First-principles data

1. MgSnO3 (space group C2/m): DFT (PBEsol) volume 12.3 Å^3/atom